Relaxed structures from a DFT study of Ar at the Σ13 (431)[-111] symmetric tilt grain boundary in bcc Mo

They can include metastable forms and reference structures, such as a clean host or a free molecule. Learned potentials proposed many of the starting structures, and made any amorphous part.

A slab (ArMo159), relaxed in r2SCAN with the first 24 atoms held:
160
Lattice="10.9146 0 0 -4.5478 9.2756 0 0 0 36.94" pbc="T T F"
Mo -0.585 2.224 16.757
Mo 2.144 2.224 16.757
Mo 4.873 2.224 16.757
Mo 7.601 2.224 16.757
Mo -4.319 8.871 17.565
Mo -1.59 8.871 17.565
Mo 1.139 8.871 17.565
Mo 3.868 8.871 17.565
Mo -0.819 6.332 17.856
Mo 1.911 6.332 17.856
Mo 4.639 6.332 17.856
Mo 7.368 6.332 17.856
Mo 1.452 1.682 19.084
Mo 4.18 1.682 19.084
Mo 6.909 1.682 19.084
Mo 9.638 1.682 19.084
Mo -2.052 4.222 19.363
Mo 0.677 4.222 19.363
Mo 3.405 4.222 19.363
Mo 6.134 4.222 19.363
Mo -2.862 6.845 20.187
Mo -0.134 6.845 20.187
Mo 2.595 6.845 20.187
Mo 5.324 6.845 20.187
Ar -3.629 8.47 3.369
Mo -3.405 7.45 6.483
Mo -0.681 7.446 6.495
Mo 2.033 7.447 6.492
Mo 4.747 7.446 6.506
Mo 0.182 5.026 7.017
Mo 2.906 5.024 7.019
Mo 5.637 5.028 7.019
Mo 8.364 5.034 7.014
Mo 1.141 2.525 7.618
Mo 3.869 2.526 7.617
Mo 6.598 2.528 7.619
Mo 9.328 2.527 7.619
Mo 2.033 0.049 8.105
Mo 4.765 0.052 8.11
Mo 7.49 0.054 8.111
Mo 10.218 0.052 8.113
Mo -1.568 6.813 8.768
Mo 1.162 6.813 8.771
Mo 3.889 6.813 8.771
Mo 6.62 6.813 8.769
Mo -0.681 4.311 9.373
Mo 2.049 4.31 9.373
Mo 4.777 4.312 9.372
Mo 7.506 4.313 9.372
Mo 0.263 1.81 9.999
Mo 2.992 1.811 9.998
Mo 5.72 1.812 9.999
Mo 8.449 1.813 9.999
Mo -3.395 8.609 10.601
Mo -0.667 8.609 10.602
Mo 2.062 8.609 10.603
Mo 4.791 8.61 10.602
Mo -2.493 6.097 11.256
Mo 0.236 6.097 11.257
Mo 2.964 6.096 11.259
Mo 5.694 6.098 11.255
Mo -1.598 3.587 11.849
Mo 1.13 3.587 11.85
Mo 3.86 3.587 11.85
Mo 6.588 3.587 11.85
Mo 2.063 1.083 12.498
Mo 4.792 1.083 12.498
Mo 7.521 1.083 12.499
Mo 10.249 1.083 12.498
Mo -1.614 7.886 13.09
Mo 1.114 7.886 13.091
Mo 3.844 7.886 13.091
Mo 6.572 7.886 13.09
Mo -0.675 5.379 13.701
Mo 2.054 5.379 13.7
Mo 4.783 5.379 13.702
Mo 7.512 5.38 13.701
Mo 0.236 2.874 14.312
Mo 2.965 2.873 14.312
Mo 5.694 2.874 14.312
Mo 8.423 2.873 14.312
Mo 1.163 0.369 15.008
Mo 3.892 0.369 15.008
Mo 6.621 0.369 15.008
Mo 9.349 0.369 15.008
Mo -2.53 7.183 15.521
Mo 0.2 7.182 15.521
Mo 2.928 7.182 15.521
Mo 5.657 7.182 15.522
Mo -1.61 4.633 16.149
Mo 1.12 4.632 16.15
Mo 3.849 4.633 16.149
Mo 6.577 4.63 16.15
Mo -3.889 9.256 20.79
Mo -1.162 9.253 20.793
Mo 1.568 9.255 20.789
Mo 4.297 9.255 20.792
Mo -0.263 2.532 21.416
Mo 2.465 2.531 21.417
Mo 5.194 2.533 21.417
Mo 7.924 2.531 21.418
Mo -1.115 4.991 21.93
Mo 1.615 4.99 21.932
Mo 4.342 4.991 21.932
Mo 7.074 4.991 21.926
Mo -2.052 7.499 22.636
Mo 0.688 7.497 22.63
Mo 3.411 7.498 22.627
Mo 6.141 7.493 22.624
Mo 1.593 0.728 23.241
Mo 4.32 0.729 23.235
Mo 7.05 0.728 23.236
Mo 9.784 0.723 23.241
Mo 0.657 3.232 23.847
Mo 8.84 3.232 23.846
Mo 3.381 3.231 23.854
Mo 6.106 3.237 23.851
Mo -0.217 5.705 24.436
Mo 2.516 5.701 24.444
Mo 5.243 5.712 24.429
Mo 7.967 5.707 24.441
Mo -3.87 8.218 25.119
Mo -1.144 8.211 25.086
Mo 1.576 8.214 25.091
Mo 4.31 8.208 25.089
Mo -0.226 1.444 25.678
Mo 2.506 1.441 25.688
Mo 5.233 1.444 25.68
Mo 7.963 1.447 25.674
Mo -1.126 3.958 26.331
Mo 1.595 3.964 26.337
Mo 7.055 3.956 26.33
Mo 4.325 3.95 26.35
Mo -2.008 6.436 26.939
Mo 0.712 6.445 26.926
Mo 3.447 6.435 26.935
Mo 6.166 6.439 26.949
Mo 2.499 8.934 27.549
Mo -2.946 8.927 27.576
Mo -0.251 8.945 27.573
Mo 5.218 8.947 27.58
Mo 0.728 2.137 28.157
Mo 3.433 2.147 28.182
Mo 6.163 2.141 28.164
Mo 8.888 2.173 28.157
Mo 5.184 4.644 28.843
Mo -0.257 4.695 28.824
Mo 2.435 4.678 28.842
Mo 7.926 4.665 28.817
Mo -1.156 7.119 29.276
Mo 7.019 7.126 29.272
Mo 1.571 7.181 29.316
Mo 4.287 7.152 29.308
Mo 5.246 0.38 29.881
Mo 7.912 0.393 29.929
Mo 10.614 0.391 29.879
Mo -1.157 2.809 30.427
Mo 1.561 2.84 30.353
Mo 4.326 2.818 30.403
Mo 7.079 2.792 30.45

A slab (Mo160), relaxed in r2SCAN with the first 24 atoms held:
160
Lattice="10.9146 0 0 -4.5478 9.2756 0 0 0 36.94" pbc="T T F"
Mo -0.585 2.224 16.757
Mo 2.144 2.224 16.757
Mo 4.873 2.224 16.757
Mo 7.601 2.224 16.757
Mo -4.319 8.871 17.565
Mo -1.59 8.871 17.565
Mo 1.139 8.871 17.565
Mo 3.868 8.871 17.565
Mo -0.819 6.332 17.856
Mo 1.911 6.332 17.856
Mo 4.639 6.332 17.856
Mo 7.368 6.332 17.856
Mo 1.452 1.682 19.084
Mo 4.18 1.682 19.084
Mo 6.909 1.682 19.084
Mo 9.638 1.682 19.084
Mo -2.052 4.222 19.363
Mo 0.677 4.222 19.363
Mo 3.405 4.222 19.363
Mo 6.134 4.222 19.363
Mo -2.862 6.845 20.187
Mo -0.134 6.845 20.187
Mo 2.595 6.845 20.187
Mo 5.324 6.845 20.187
Mo 0.012 0.723 6.019
Mo -0.708 7.448 6.48
Mo 2.06 7.439 6.493
Mo -3.434 7.547 6.467
Mo 4.774 7.476 6.469
Mo 0.17 5.013 6.989
Mo 2.915 5.024 7.023
Mo 8.388 5.007 6.994
Mo 5.652 5.063 6.987
Mo 9.337 2.538 7.534
Mo 1.14 2.486 7.558
Mo 3.886 2.533 7.607
Mo 6.603 2.534 7.61
Mo 4.748 0.048 8.113
Mo 2.059 0.056 8.076
Mo 7.475 0.055 8.118
Mo 10.194 0.035 8.184
Mo -1.563 6.805 8.756
Mo 1.163 6.812 8.758
Mo 3.883 6.805 8.781
Mo 6.623 6.813 8.768
Mo -0.665 4.315 9.36
Mo 2.053 4.323 9.372
Mo 4.791 4.31 9.364
Mo 7.516 4.303 9.358
Mo 0.259 1.817 10.007
Mo 2.995 1.823 9.993
Mo 5.718 1.817 9.996
Mo 8.439 1.808 10.012
Mo -3.388 8.605 10.616
Mo -0.672 8.609 10.6
Mo 2.055 8.608 10.594
Mo 4.773 8.59 10.651
Mo 2.957 6.081 11.243
Mo -2.49 6.095 11.251
Mo 0.234 6.098 11.252
Mo 5.7 6.091 11.255
Mo -1.597 3.586 11.844
Mo 3.865 3.587 11.849
Mo 6.587 3.588 11.847
Mo 1.133 3.587 11.851
Mo 2.064 1.083 12.494
Mo 4.791 1.082 12.496
Mo 7.512 1.093 12.502
Mo 10.251 1.084 12.506
Mo -1.61 7.883 13.092
Mo 1.12 7.884 13.085
Mo 3.849 7.892 13.081
Mo 6.583 7.883 13.1
Mo -0.675 5.378 13.698
Mo 2.056 5.38 13.7
Mo 4.78 5.381 13.699
Mo 7.512 5.378 13.699
Mo 0.237 2.874 14.312
Mo 2.965 2.871 14.314
Mo 5.692 2.875 14.312
Mo 8.423 2.874 14.31
Mo 1.163 0.368 15.007
Mo 3.894 0.368 15.007
Mo 6.622 0.367 15.007
Mo 9.348 0.367 15.006
Mo -2.527 7.18 15.523
Mo 0.201 7.183 15.522
Mo 2.925 7.181 15.527
Mo 5.655 7.181 15.521
Mo -1.609 4.633 16.149
Mo 1.118 4.632 16.148
Mo 6.577 4.63 16.148
Mo 3.848 4.632 16.151
Mo -3.887 9.255 20.79
Mo -1.16 9.253 20.793
Mo 1.569 9.255 20.789
Mo 4.298 9.255 20.792
Mo -0.261 2.531 21.416
Mo 2.466 2.53 21.417
Mo 5.194 2.532 21.418
Mo 7.925 2.53 21.418
Mo -1.114 4.99 21.93
Mo 1.615 4.989 21.932
Mo 4.343 4.99 21.932
Mo 7.074 4.99 21.926
Mo -2.05 7.498 22.636
Mo 0.689 7.495 22.63
Mo 3.413 7.496 22.626
Mo 6.143 7.492 22.624
Mo 1.595 0.726 23.242
Mo 4.322 0.727 23.235
Mo 7.052 0.726 23.237
Mo 9.786 0.721 23.242
Mo 0.659 3.231 23.846
Mo 8.842 3.23 23.846
Mo 3.383 3.229 23.854
Mo 6.108 3.236 23.851
Mo -0.215 5.703 24.436
Mo 2.518 5.699 24.444
Mo 5.245 5.71 24.429
Mo 7.969 5.706 24.441
Mo -3.868 8.216 25.119
Mo -1.142 8.209 25.086
Mo 1.579 8.212 25.091
Mo 4.312 8.206 25.089
Mo -0.224 1.442 25.678
Mo 2.508 1.439 25.688
Mo 5.236 1.442 25.68
Mo 7.966 1.445 25.674
Mo -1.123 3.955 26.331
Mo 1.598 3.961 26.337
Mo 7.058 3.954 26.33
Mo 4.328 3.948 26.35
Mo -2.006 6.434 26.939
Mo 0.715 6.442 26.926
Mo 3.45 6.433 26.934
Mo 6.168 6.436 26.948
Mo 2.502 8.931 27.549
Mo -2.943 8.925 27.576
Mo -0.248 8.942 27.573
Mo 5.221 8.945 27.58
Mo 0.731 2.135 28.157
Mo 3.436 2.144 28.182
Mo 6.166 2.139 28.164
Mo 8.891 2.171 28.157
Mo 5.187 4.641 28.843
Mo -0.254 4.692 28.823
Mo 2.438 4.675 28.842
Mo 7.929 4.662 28.817
Mo -1.153 7.116 29.276
Mo 4.29 7.15 29.308
Mo 7.022 7.123 29.272
Mo 1.575 7.178 29.315
Mo 5.249 0.377 29.88
Mo 7.915 0.39 29.929
Mo 10.617 0.388 29.879
Mo -1.153 2.806 30.427
Mo 1.564 2.838 30.353
Mo 4.329 2.815 30.403
Mo 7.082 2.789 30.45

A slab (ArMo160), relaxed in r2SCAN with the first 24 atoms held:
161
Lattice="10.9146 0 0 -4.5478 9.2756 0 0 0 36.94" pbc="T T F"
Mo -0.585 2.224 16.757
Mo 2.144 2.224 16.757
Mo 4.873 2.224 16.757
Mo 7.601 2.224 16.757
Mo -4.319 8.871 17.565
Mo -1.59 8.871 17.565
Mo 1.139 8.871 17.565
Mo 3.868 8.871 17.565
Mo -0.819 6.332 17.856
Mo 1.911 6.332 17.856
Mo 4.639 6.332 17.856
Mo 7.368 6.332 17.856
Mo 1.452 1.682 19.084
Mo 4.18 1.682 19.084
Mo 6.909 1.682 19.084
Mo 9.638 1.682 19.084
Mo -2.052 4.222 19.363
Mo 0.677 4.222 19.363
Mo 3.405 4.222 19.363
Mo 6.134 4.222 19.363
Mo -2.862 6.845 20.187
Mo -0.134 6.845 20.187
Mo 2.595 6.845 20.187
Mo 5.324 6.845 20.187
Mo -3.422 7.448 6.495
Mo -0.693 7.448 6.495
Mo 2.036 7.448 6.495
Mo 4.764 7.448 6.495
Mo 0.18 5.029 7.017
Mo 2.908 5.029 7.017
Mo 5.637 5.029 7.017
Mo 8.366 5.029 7.017
Mo 1.141 2.527 7.618
Mo 3.87 2.527 7.618
Mo 6.599 2.527 7.618
Mo 9.327 2.527 7.618
Mo 2.033 0.052 8.11
Mo 4.762 0.052 8.11
Mo 7.491 0.052 8.11
Mo 10.219 0.052 8.11
Mo -1.567 6.813 8.769
Mo 1.161 6.813 8.769
Mo 3.89 6.813 8.769
Mo 6.619 6.813 8.769
Mo -0.68 4.311 9.372
Mo 2.049 4.311 9.372
Mo 4.777 4.311 9.372
Mo 7.506 4.311 9.372
Mo 0.263 1.812 9.998
Mo 2.992 1.812 9.998
Mo 5.72 1.812 9.998
Mo 8.449 1.812 9.998
Mo -3.395 8.609 10.602
Mo -0.666 8.609 10.602
Mo 2.062 8.609 10.602
Mo 4.791 8.609 10.602
Mo -2.492 6.097 11.256
Mo 0.236 6.097 11.256
Mo 2.965 6.097 11.256
Mo 5.694 6.097 11.256
Mo -1.598 3.587 11.849
Mo 1.131 3.587 11.849
Mo 3.86 3.587 11.849
Mo 6.588 3.587 11.849
Mo 2.063 1.083 12.498
Mo 4.792 1.083 12.498
Mo 7.52 1.083 12.498
Mo 10.249 1.083 12.498
Mo -1.614 7.886 13.09
Mo 1.115 7.886 13.09
Mo 3.844 7.886 13.09
Mo 6.572 7.886 13.09
Mo -0.674 5.379 13.701
Mo 2.054 5.379 13.701
Mo 4.783 5.379 13.701
Mo 7.511 5.379 13.701
Mo 0.237 2.874 14.312
Mo 2.965 2.874 14.312
Mo 5.694 2.874 14.312
Mo 8.423 2.874 14.312
Mo 1.164 0.369 15.008
Mo 3.893 0.369 15.008
Mo 6.621 0.369 15.008
Mo 9.35 0.369 15.008
Mo -2.529 7.183 15.521
Mo 0.199 7.182 15.521
Mo 2.928 7.182 15.521
Mo 5.657 7.182 15.521
Mo -1.609 4.632 16.149
Mo 1.12 4.632 16.149
Mo 3.848 4.632 16.149
Mo 6.577 4.632 16.149
Mo -3.889 9.255 20.793
Mo -1.16 9.255 20.792
Mo 1.568 9.256 20.793
Mo 4.297 9.255 20.792
Mo -0.262 2.532 21.416
Mo 2.467 2.532 21.416
Mo 5.196 2.532 21.416
Mo 7.924 2.532 21.416
Mo -1.115 4.992 21.931
Mo 1.614 4.992 21.931
Mo 4.343 4.992 21.93
Mo 7.071 4.992 21.931
Mo -2.043 7.497 22.63
Mo 0.686 7.497 22.63
Mo 3.415 7.497 22.629
Mo 6.143 7.497 22.629
Mo 1.593 0.728 23.238
Mo 4.322 0.728 23.239
Mo 7.05 0.727 23.237
Mo 9.779 0.728 23.238
Mo 0.655 3.234 23.849
Mo 3.383 3.234 23.849
Mo 6.112 3.233 23.848
Mo 8.841 3.233 23.849
Mo -0.216 5.706 24.441
Mo 2.513 5.706 24.441
Mo 5.242 5.706 24.441
Mo 7.97 5.706 24.441
Mo -3.877 8.211 25.091
Mo -1.149 8.21 25.09
Mo 1.58 8.21 25.09
Mo 4.309 8.211 25.09
Mo -0.224 1.445 25.683
Mo 2.505 1.445 25.683
Mo 5.233 1.444 25.681
Mo 7.963 1.446 25.685
Mo -1.126 3.956 26.338
Mo 1.602 3.956 26.337
Mo 4.331 3.957 26.336
Mo 7.06 3.957 26.337
Mo -2.016 6.434 26.941
Mo 0.713 6.434 26.942
Mo 3.442 6.436 26.94
Mo 6.17 6.436 26.94
Mo -2.959 8.934 27.567
Mo -0.23 8.933 27.567
Mo 2.499 8.935 27.567
Mo 5.227 8.936 27.567
Mo 0.701 2.161 28.171
Mo 3.431 2.16 28.168
Mo 6.158 2.161 28.168
Mo 8.889 2.161 28.17
Mo -0.246 4.672 28.835
Mo 2.486 4.675 28.829
Mo 5.212 4.677 28.829
Mo 7.94 4.675 28.828
Mo -1.138 7.148 29.321
Mo 1.59 7.149 29.323
Mo 7.049 7.15 29.321
Mo 4.319 7.151 29.32
Mo 2.451 0.373 29.923
Mo 5.175 0.372 29.921
Mo 7.906 0.375 29.92
Mo 10.633 0.381 29.925
Mo 1.588 2.794 30.444
Mo 4.302 2.795 30.448
Mo 7.017 2.794 30.434
Mo -1.136 2.797 30.456
Ar -1.296 3.635 33.635
